[DFT-PBEsol] ordered Ta0.5Nb0.5C (R-3m), biaxial ε∥ = +2.4%, (0001) plane: unit-cell edge length a = 3.218 Å, c-axis lattice parameter = 15.14 Å, density ρ = 10.92 g/cc, average nearest-neighbor distance = 2.242 Å, minimum first-shell distance around Nb = 2.255 Å, longest center-to-vertex distance in the Nb coordination polyhedron = 2.255 Å
[PET-MAD-S 1.6 (machine-learned potential)] ordered Cs0.5Rb0.5Cl (P4/mmm), biaxial ε∥ = -1%, (001) plane: volume = 32.4 Å3/atom
[MACE-MPA-0 (machine-learned potential)] TiVO4 (Cmmm), biaxial ε∥ = -0.8%, (100) plane: energy relative to the unstrained structure = 2.101 meV per atom, mean in-plane stress σ∥ (positive = tensile) = -4.034 GPa
[optB88-vdW] Cu (Fm-3m): bulk modulus K = 140 GPa [experimental value: bulk modulus = 137 GPa (fcc)]
[MEAM (force field)] Mn3Fe9Co4 (Pmmm), uniaxial strain ∥ [001]: +0.75%: volume = 11.7 Å3/atom
[DFT-PBEsol] Na3AsSe4 (P-421c), +2.25% equibiaxial strain in (001), other strain components zero: conduction-band effective mass = 0.47 m_0
[DFT-PBE] InAlAsSb (R3m) (remark: doubtful): C44 = 22.62 GPa, Poisson's ratio from the Hill-averaged bulk and shear moduli = 0.276, empirical Vickers hardness estimate = 3.853 GPa, vL (polycrystal) = 4.185 km/s, polycrystalline transverse sound velocity = 2.328 km/s, θD from elastic constants = 248.8 K
[DFT-r2SCAN] Hf5ZrN6 (C2/m): unit-cell edge length a = 5.540 Å, unit-cell parameter b = 9.605 Å, c-axis lattice parameter = 5.539 Å, density ρ = 12.76 g/cc, average nearest-neighbor distance = 2.236 Å, conventional unit-cell parameter β = 109.4 deg